DFT results

| Crystal | Space group | Functional | Energy of the dominant peak in the electron energy-loss spectrum from time-dependent DFT [eV] |
|---|---|---|---|
| WIrBe$_{2}$ | No. 225 | time-dependent r2SCAN | 24.9 |
| Ti$_{8}$C$_{3}$N$_{2}$ | No. 12 | time-dependent r2SCAN | 20.9 |
| Ru$_{2}$BeSi | No. 225 | time-dependent r2SCAN | 25.6 |
| Al3BC | Pnma | time-dependent r2SCAN | 18.6 |
| VRu$_{3}$C | No. 221 | time-dependent r2SCAN | 27.7 |
| AlBS$_{3}$ | No. 173 | time-dependent r2SCAN | 18.4 |
| LiAl$_{5}$S$_{8}$ | No. 216 | time-dependent r2SCAN | 19.8 |
| Rh$_{2}$Ir | No. 62 | time-dependent r2SCAN | 34.0 |
| Sr$_{2}$Al$_{3}$ | No. 43 | time-dependent r2SCAN | 12.0 |
| RaBeSiS$_{4}$ | No. 23 | time-dependent r2SCAN | 21.4 |
| MoReOs6 | P-6m2 | time-dependent LDA | 30.0 |
| Mn$_{5}$Sc$_{2}$S$_{8}$ | No. 139 | time-dependent r2SCAN | 20.1 |
| OsTc$_{7}$N$_{4}$ | No. 160 | time-dependent r2SCAN | 30.4 |
| half-Heusler LiAlSi | - | time-dependent r2SCAN | 14.9 |
| TiWC$_{2}$ | No. 166 | time-dependent r2SCAN | 25.7 |
| MgBeSiS$_{4}$ | No. 82 | time-dependent r2SCAN | 19.5 |
| Re$_{3}$Ru$_{4}$Pt | No. 187 | time-dependent r2SCAN | 30.2 |
| Al$_{3}$BS$_{6}$ | No. 31 | time-dependent r2SCAN | 19.0 |
| Be$_{2}$SiC$_{2}$ | No. 137 | time-dependent r2SCAN | 22.8 |
| V$_{4}$S$_{7}$ | No. 11 | time-dependent r2SCAN | 21.0 |
| NbRuB | No. 51 | time-dependent r2SCAN | 25.1 |
| Li2Th2Si3 | Cmcm | time-dependent r2SCAN | 15.6 |
| MnCN2 | R-3m | time-dependent r2SCAN | 22.6 |
| Be$_{3}$Si$_{4}$CN$_{6}$ | No. 146 | time-dependent r2SCAN | 24.3 |
| Re$_{4}$RuAl$_{3}$ | No. 123 | time-dependent r2SCAN | 25.2 |
| LiMgAsS$_{4}$ | No. 82 | time-dependent r2SCAN | 18.1 |
| WRe8C | P3m1 | time-dependent r2SCAN | 28.4 |
| aluminum phosphide (AlP) | No. 55 | time-dependent r2SCAN | 16.8 |